Compound	Space group	Case	Method	Remark	Result
CsKHCl	P4mm	+1.2% uniaxial strain along [001]	PBEsol	-	cell parameter a 4.353 Å; lattice constant c 6.992 Å; mass per unit volume 2.612 g/cm3; mean nearest-neighbour distance 2.881 Å; shortest H–neighbor distance in the first coordination shell 2.651 Å; longest H bond length in the first coordination shell 2.651 Å
C₂NbTl	P6₃mc	-	PBEsol	doubtful: the gap is so narrow that the bands may be inverted	effective mass of electrons 0.16 m_e
sigma-AlTa₂	-	+0.5% uniaxial strain along [110]	PBEsol	-	N(E) within ~0.4 eV of EF 0.629 states/eV per atom; E_strain 0.332 meV per atom; axial stress under uniaxial loading (tensile positive) 1.311 GPa
Ag₂La₂O₁₀Si₃	I4/mmm	-	r2SCAN	-	reciprocal of the direction-averaged inverse hole effective mass 1.963 m_e
HfN₂OSi	Cc	-	LDA	without LO-TO splitting	highest optical phonon frequency at Γ 1017 cm-1
Al₄Ni₃	Cm	-	MACE-MPA-0 (machine-learned potential)	-	ΔEf -0.4 eV atom⁻¹
CsLu₂RbSe₄	P1	-	LDA	doubtful	effective mass of electrons 0.46 m_e
Ti	Im-3m	at 2 GPa	MACE-MPA-0 (machine-learned potential)	-	elastic constant C11 89.00 GPa; elastic constant C12 110.0 GPa; elastic constant C44 33.04 GPa
BaMn₂O₆Sr	P-6m2	+2.4% uniaxial strain along [1-100], other dimensions held	PBE	not the ground state; doubtful: the gap is so narrow that the bands may be inverted	reciprocal of the direction-averaged inverse hole effective mass 3.131 m_e
Li2CdZnP2	R3m	+2% biaxial strain in the (0001) plane	PBEsol	-	lowest optical-branch frequency at the BZ center (negative for an imaginary mode) 75.04 cm-1
GeO₄Zr	I-4m2	-	GW (G0W0 from PBE)	-	theoretical smallest direct gap 5.517 eV
MgHfO3	R3c	-	HSE06	-	theoretical bandgap energy 6.8 eV
AlGaO₆Te	P-42₁m	-	HSE06@PBE	-	theoretical bandgap energy 3.0 eV
AlClInP	R3m	-	vdW-DF-cx	-	ΔEf -0.6 eV atom⁻¹
GeLiNO	Pca2₁	-	HSE06@PBE	-	theoretical smallest direct gap 5.019 eV
aragonite CCaO₃	-	-	PBEsol	doubtful	reciprocal of the direction-averaged inverse hole effective mass 1.574 m_e